Computed values

Formula & Case & Method & Remark & Result \\
\hline
amorphous Ga2O3 & Ga atom (bonded to 4 O at 1.83 to 1.85 Å), quenched structure 6, no defects & HSE06 on r2SCAN geometries & such values missed their lab check; a learned potential made the glass; the sign means little, as η is near 1 & gallium-71 quadrupolar coupling C_Q -14.2 MHz \\
indium gallium oxide (amorphous, 1 In per 5 Ga) & Ga atom (bonded to 5 O at 1.86 to 2.09 Å), quenched structure 4, no defects & HSE06 on r2SCAN geometries & such values missed their lab check; a learned potential made the glass & gallium-71 quadrupolar coupling C_Q -13.9 MHz \\
amorphous Ga-Zn oxide (Ga:Zn = 2:1) & Ga atom (bonded to 5 O; to 4 O without the defect; 2.54 Å from the defect) at interstitial H (charge -1; as a hydroxyl; nearest metals Ga at 2.5 Å, Ga at 2.5 Å, Ga at 2.6 Å, Ga at 3.0 Å and Ga at 3.1 Å) & HSE06 on r2SCAN geometries & such values missed their lab check; a learned potential made the glass; metals trap two of the electrons; includes a lasting rearrangement of the glass & gallium-71 quadrupolar coupling C_Q -7.8 MHz \\
non-crystalline In–Ga–Zn oxide with [In]:[Ga]:[Zn] = 1:4:1 & Ga atom (bonded to 4 O; 3.68 Å from the defect) at interstitial H (charge -1; as H on metal; nearest metals Ga at 1.6 Å, Zn at 2.4 Å, Ga at 2.8 Å, Zn at 2.9 Å and Ga at 3.0 Å) & DFT-r2SCAN & such values missed their lab check; a learned potential made the glass; usually not the lowest form at this charge & gallium-71 quadrupolar coupling C_Q 12.5 MHz; electric-field-gradient (EFG) asymmetry η 0.20 \\